Calculations on an In atom (bonded to 3 As at 2.57 to 2.58 Å; 3.1 Å from the defect's centre; 3.7 Å into the In0.5Ga0.5As from the interface) at an As vacancy (charge +1; 1.9 Å into the In0.5Ga0.5As from the interface) in a stack of Al2O3/cation-terminated In0.5Ga0.5As(001) with HSE06 ΔSCF (remark: atoms' shifts narrowly missed their lab check; one small model of the interface; the alloy is an ordered stand-in; not converged with the cell's size) yield an In 3d CLS vs. the mean BE in the defect-free In0.5Ga0.5As interior of 0.66 eV.
Calculations on Al at the symmetric Σ3 (111)[1-10] tilt GB in body-centered cubic Mo (sitting substitutionally on Mo positions, solute excess counted as 1.45 solute atoms per nm²) with LAK + Landauer transport (remark: the same calculation in r2SCAN missed its lab check on pure metals' clean boundaries; may not be converged) yield an increase in resistance-area product over the clean boundary of 0.058 fΩ m², a resistance-area product of 0.865 fΩ m², a ⟨R⟩, average electron reflection probability of 50.1 % and a Landauer conductance per unit cross-sectional area of 0.5794 ×10¹⁵ S/m².